Formula & Symmetry & Theory & Surface formation energy [J/m²] \\
\hline
O7 Tc2 W1(112) surface & I-4m2 & DFT-r2SCAN & 0.87 \\